Calculations on an O dangling bond (backed by two Hf) with F in place of the O near the interface of amorphous HfO2 on monolayer MoS2 (1.2 Å into the amorphous HfO2 from interface 2) with HISS (remark: one site in one model; shallow levels aren't counted) yield a stable charge across the gap of monolayer MoS2 of 0.00 e.
With HSE06+D3(BJ), we obtain for S_O near the interface of monolayer MoS2 capped with amorphous Al2O3 (1.4 Å into the amorphous Al2O3 from interface 1, at a site bonded to 3 Al) (remark: one site in one model; shallow levels aren't counted) a stable charge across the gap of monolayer MoS2 of 0.00 e.